When C7H17Br2MnNO4 (space group P2_1, monoclinic) is calculated with r²SCAN+rVV10, the shear modulus is 6.4 GPa, the Young's modulus is 16.8 GPa, the Poisson ratio is 0.31, the density is 2.11 g/cm³, the hydrostatic bulk modulus is 14.6 GPa and the universal anisotropy index is 0.89.
We ran r2SCAN meta-GGA on PrRuGe (space group P4/nmm) and found that its shear modulus is 43.4 GPa, its Young's modulus is 111 GPa, its Poisson ratio is 0.28, its density is 8.08 g/cm³, its hydrostatic bulk modulus is 80.2 GPa and its universal anisotropy index is 1.4.